1. SrZr2Pt2 in I4/mmm: DFT-r2SCAN mean Bader atomic volume of strontium 19.7 Å³, mean Bader atomic volume of zirconium 16.4 Å³, mean Bader atomic volume of platinum 33.3 Å³
2. Ti4ZnC2Bi in P-6m2: DFT-r2SCAN worst-axis ρ_0λ 39.5 ×10⁻¹⁶ Ω m²